## Ir4LaBaGe4 (space group P4/mmm, tetragonal)
r²SCAN results
wavelength (dip in reflectance): 550 nm
reflectance (dip in reflectance): 40 %

## ScHfRhCu (space group F-43m)
r²SCAN results
unscreened plasma energy of free electrons: 4.99 eV
lowest plasmon: 13.18 eV
plasmonic quality −ε1/ε2 at 633 nm: 0.12
sunlight absorbed by an opaque piece: 42 %
daylight through a 10 nm film: 43 %
mean interband ε2 from 800 to 2500 nm: 35

## TaTiN (space group P4/mmm, tetragonal)
r²SCAN results
quadrupole coupling size (Ta): 790 MHz
highest NQR line (Ta): 169 MHz
field gradient Vzz (N): 0.51 ×10²¹ V/m²
field gradient's asymmetry (N): 0.00
quadrupole coupling size (N): 0.252 MHz
highest NQR line (N): 0.189 MHz

## K2BrClF8 (space group Immm, orthorhombic)
HSE results
computed band gap: 4.9 eV

## Pt3Nd (space group Pm-3m, cubic)
r²SCAN results
states at the Fermi level per eV per atom of its element (Nd 5d): 0.26
states at the Fermi level per eV per atom of its element (Pt 5d): 0.68

## HfZrCr4 (space group F222)
r²SCAN results
log moment slope with log volume: 3.02
hydrostatic bulk modulus: 69.2 GPa

## FeSn2F6 (space group P-1)
r²SCAN+U+rVV10 results
Neel temperature: 2.3 K
mean field temperature: 3.6 K
Curie Weiss temperature: -4.3 K
magnon bandwidth: 0.51 meV
fastest magnon speed: 0.26 km/s
slowest magnon speed: 0.10 km/s

## Co3NiSe4 (space group P-43m, cubic)
r²SCAN results
states at the Fermi level: 0.33 per eV per atom